DFT results

Crystal	Space group	System	Method	Remark	Result
Si (silicon)	-	V_Si-Sb_Si pair, in its lowest form at each charge	DD-r²SCAN	the spin is unsure	ΔV_rel (q = +1, EF = EV) -4.8 Å^3; Ω_rel for q = +1 with EF at the conduction-band minimum -7.5 Å^3; minimum dE_f/dε over defect orientations for biaxial tensile strain in the (001) plane, q = +1, EF at the VBM -36 meV/%; maximum dE_f/dε over defect orientations for biaxial tensile strain in the (001) plane, q = +1, EF at the VBM 184 meV/%; lowest slope of formation energy vs. tensile strain among defect orientations, uniaxial stress along [110], charge +1, Fermi level at the valence band maximum -45 meV/%; strain coefficient of the formation energy (tension positive) for uniaxial loading along [110] with free lateral relaxation, most positive over orientations, charge +1, Fermi level at EV 134 meV/%
wurtzite beryllia	P63mc	Mo_i center, in the lowest form on its migration path	HSE06	not checked against measurements	ΔV_rel (q = +2, EF = EV) 23.6 Å^3; Ω_rel for q = +2 with EF at the conduction-band minimum 39.6 Å^3
TaN (tantalum mononitride)	P-62m	C at a vacancy trap on the N sublattice, C next to 5 Ta	r²SCAN	rough, from a coarse k-mesh	relaxation volume ΔV_rel 1.1 Å^3
rhombohedral perovskite LAO	-	Mn_Al center, in its lowest form at each charge	HSE06	rough, as the host's stress is far from linear; not checked against measurements	relaxation volume of the defect with charge 0 6.2 Å^3
GaAs (gallium(III) arsenide)	-	W_Ga center, in its lowest form at each charge	r²SCAN	-	ΔV_rel (q = +1, EF = EV) 5.5 Å^3; Ω_rel for q = +1 with EF at the conduction-band minimum 23.3 Å^3; dΔE_f/dε for (001) in-plane biaxial strain (positive in tension), q = +1, εF = 0 at the VBM -29 meV/%; strain sensitivity of the charged-state formation energy at the VBM, q = +1, uniaxial tensile stress along [110], signed per unit tensile strain -14 meV/%
IrO2 (iridium dioxide)	P42/mnm	He at a vacancy trap on the Ir sublattice, He next to 6 O	r²SCAN	rough, from a coarse k-mesh	relaxation volume ΔV_rel 0.1 Å^3
alpha-quartz silicon dioxide	P3221	C_O-C_O pair, in its lowest form at each charge	r²SCAN	depends on the cell's size; not checked against measurements	relaxation volume of the defect with charge 0 -10.1 Å^3; formation energy sensitivity to equibiaxial tensile strain in the (001) plane for the defect with charge 0, ∂E_form/∂ε 67 meV/%; minimum ∂E_form/∂ε over orientations, uniaxial tension along [100] with lateral relaxation, charge state 0 -36 meV/%; strain derivative of the defect formation energy for uniaxial stress along [100] (tensile strain positive), charge state 0, maximum over defect orientations 82 meV/%
monoclinic hafnia	-	W_Hf-Ca_Hf pair, in its lowest form at each charge	r²SCAN	not checked against measurements	ΔV_rel (q = -1, EF = EV) 3.4 Å^3; Ω_rel for q = -1 with EF at the conduction-band minimum 2.6 Å^3
Ni	Fm-3m	Au on Ni's site next to a vacancy of Ni, in the lowest form on its migration path	RPBE	this method missed its lab check	relaxation volume ΔV_rel 3.6 Å^3
hcp cobalt	-	V_Co-Pt_Co pair, in the lowest form on its migration path	PBEsol	a rival form or path lies close; the same calculation in RPBE missed its lab check	relaxation volume ΔV_rel 2.1 Å^3
monoclinic zirconium dioxide	P21/c	Sc_Zr-Sc_Zr pair, in its lowest form at each charge	DD-r²SCAN	the pair may not be bound; not checked against measurements	ΔV_rel (q = -2, EF = EV) 1.8 Å^3; Ω_rel for q = -2 with EF at the conduction-band minimum 1.2 Å^3; dΔE_f/dε for (001) in-plane biaxial strain (positive in tension), q = -2, εF = 0 at the VBM -59 meV/%; strain sensitivity of the charged-state formation energy at the VBM, q = -2, uniaxial tensile stress along [100], signed per unit tensile strain -86 meV/%
ordered Hf0.5Zr0.5O2	Pc	Sr_Hf-C_O pair, an ordered alloy, in its lowest form at each charge	HSE06	not checked against measurements	ΔV_rel (q = -2, EF = EV) 18.1 Å^3; Ω_rel for q = -2 with EF at the conduction-band minimum 14.6 Å^3; dΔE_f/dε for (001) in-plane biaxial strain (positive in tension), q = -2, εF = 0 at the VBM -212 meV/%; strain sensitivity of the charged-state formation energy at the VBM, q = -2, uniaxial tensile stress along [100], signed per unit tensile strain -69 meV/%
GaN (gallium(III) nitride)	-	Mg_Ga-Li_Ga pair, in its lowest form at each charge	DD-r²SCAN	not checked against measurements	ΔV_rel (q = -1, EF = EV) 6.3 Å^3; Ω_rel for q = -1 with EF at the conduction-band minimum 0.2 Å^3; dΔE_f/dε for (001) in-plane biaxial strain (positive in tension), q = -1, εF = 0 at the VBM -136 meV/%; lowest slope of formation energy vs. tensile strain among defect orientations, uniaxial stress along [100], charge -1, Fermi level at the valence band maximum -67 meV/%; strain coefficient of the formation energy (tension positive) for uniaxial loading along [100] with free lateral relaxation, most positive over orientations, charge -1, Fermi level at EV -36 meV/%
ZrSiO4	I41/amd	F on O's site next to N on O's site, in its lowest form at each charge	r²SCAN	not checked against measurements	ΔV_rel (q = +1, EF = EV) 3.8 Å^3; Ω_rel for q = +1 with EF at the conduction-band minimum 8.2 Å^3
hafnon (hafnium orthosilicate)	-	Pt_i center, in the lowest form on its migration path	HSE06	not checked against measurements	ΔV_rel (q = +2, EF = EV) 12.8 Å^3; Ω_rel for q = +2 with EF at the conduction-band minimum 20.7 Å^3
Ge (germanium)	-	Sb_Ge-In_Ge pair, in its lowest form at each charge	DD-r²SCAN	-	relaxation volume of the defect with charge 0 22.4 Å^3; formation energy sensitivity to equibiaxial tensile strain in the (001) plane for the defect with charge 0, ∂E_form/∂ε -135 meV/%; minimum ∂E_form/∂ε over orientations, uniaxial tension along [110] with lateral relaxation, charge state 0 -70 meV/%; strain derivative of the defect formation energy for uniaxial stress along [110] (tensile strain positive), charge state 0, maximum over defect orientations -62 meV/%
AlN (aluminum nitride)	-	Be_Al-Be_Al pair, in its lowest form at each charge	DD-r²SCAN	the pair may not be bound; not checked against measurements	ΔV_rel (q = -2, EF = EV) -6.9 Å^3; Ω_rel for q = -2 with EF at the conduction-band minimum -20.9 Å^3; dΔE_f/dε for (001) in-plane biaxial strain (positive in tension), q = -2, εF = 0 at the VBM -81 meV/%; lowest slope of formation energy vs. tensile strain among defect orientations, uniaxial stress along [100], charge -2, Fermi level at the valence band maximum -34 meV/%; strain coefficient of the formation energy (tension positive) for uniaxial loading along [100] with free lateral relaxation, most positive over orientations, charge -2, Fermi level at EV -26 meV/%
Si2N2O (disilicon dinitride oxide)	Cmc21	N_O-N_O pair, in its lowest form at each charge	HSE06	not checked against measurements	relaxation volume of the defect with charge 0 8.4 Å^3; formation energy sensitivity to equibiaxial tensile strain in the (001) plane for the defect with charge 0, ∂E_form/∂ε -147 meV/%; ∂E_form/∂ε for [100] uniaxial loading with free lateral relaxation, tensile strain positive, charge 0 -12 meV/%
β-silicon nitride	-	P_Si-Ge_Si pair, in its lowest form at each charge	HSE06	not checked against measurements	ΔV_rel (q = +1, EF = EV) 0.9 Å^3; Ω_rel for q = +1 with EF at the conduction-band minimum 3.2 Å^3; dΔE_f/dε for (001) in-plane biaxial strain (positive in tension), q = +1, εF = 0 at the VBM -42 meV/%; lowest slope of formation energy vs. tensile strain among defect orientations, uniaxial stress along [100], charge +1, Fermi level at the valence band maximum -23 meV/%; strain coefficient of the formation energy (tension positive) for uniaxial loading along [100] with free lateral relaxation, most positive over orientations, charge +1, Fermi level at EV -3 meV/%
GaP (gallium(III) phosphide)	-	V_Ga-Mg_Ga pair, in its lowest form at each charge	DD-r²SCAN	the pair may not be bound; not checked against measurements	ΔV_rel (q = -3, EF = EV) -5.4 Å^3; Ω_rel for q = -3 with EF at the conduction-band minimum 3.1 Å^3; minimum dE_f/dε over defect orientations for biaxial tensile strain in the (001) plane, q = -3, EF at the VBM 5 meV/%; maximum dE_f/dε over defect orientations for biaxial tensile strain in the (001) plane, q = -3, EF at the VBM 96 meV/%; lowest slope of formation energy vs. tensile strain among defect orientations, uniaxial stress along [110], charge -3, Fermi level at the valence band maximum -7 meV/%; strain coefficient of the formation energy (tension positive) for uniaxial loading along [110] with free lateral relaxation, most positive over orientations, charge -3, Fermi level at EV 102 meV/%
MgO (magnesia)	-	Ga_Mg-Ga_Mg pair, in its lowest form at each charge	r²SCAN	the pair may not be bound; not checked against measurements	ΔV_rel (q = -2, EF = EV) 28.9 Å^3; Ω_rel for q = -2 with EF at the conduction-band minimum 9.3 Å^3; minimum dE_f/dε over defect orientations for biaxial tensile strain in the (001) plane, q = -2, EF at the VBM -431 meV/%; maximum dE_f/dε over defect orientations for biaxial tensile strain in the (001) plane, q = -2, EF at the VBM -411 meV/%; lowest slope of formation energy vs. tensile strain among defect orientations, uniaxial stress along [110], charge -2, Fermi level at the valence band maximum -256 meV/%; strain coefficient of the formation energy (tension positive) for uniaxial loading along [110] with free lateral relaxation, most positive over orientations, charge -2, Fermi level at EV -154 meV/%
Au (gold)	Fm-3m	Be substituting for Au at an intrinsic stacking fault (ISF) on (111)	r²SCAN (VASP)	-	V_rel (far from the fault) -3.8 Å^3
hexagonal lanthana	-	Zr_La-Hf_La pair, in its lowest form at each charge	DD-r²SCAN	not checked against measurements	relaxation volume of the defect with charge 0 -6.4 Å^3; formation energy sensitivity to equibiaxial tensile strain in the (001) plane for the defect with charge 0, ∂E_form/∂ε 220 meV/%; minimum ∂E_form/∂ε over orientations, uniaxial tension along [100] with lateral relaxation, charge state 0 -47 meV/%; strain derivative of the defect formation energy for uniaxial stress along [100] (tensile strain positive), charge state 0, maximum over defect orientations 88 meV/%
cubic yttria	Ia-3	V_Y-Zr_Y pair, in its lowest form at each charge	HSE06	not checked against measurements	ΔV_rel (q = -2, EF = EV) 3.5 Å^3; Ω_rel for q = -2 with EF at the conduction-band minimum -5.7 Å^3; minimum dE_f/dε over defect orientations for biaxial tensile strain in the (001) plane, q = -2, EF at the VBM -63 meV/%; maximum dE_f/dε over defect orientations for biaxial tensile strain in the (001) plane, q = -2, EF at the VBM -11 meV/%; lowest slope of formation energy vs. tensile strain among defect orientations, uniaxial stress along [110], charge -2, Fermi level at the valence band maximum -64 meV/%; strain coefficient of the formation energy (tension positive) for uniaxial loading along [110] with free lateral relaxation, most positive over orientations, charge -2, Fermi level at EV 42 meV/%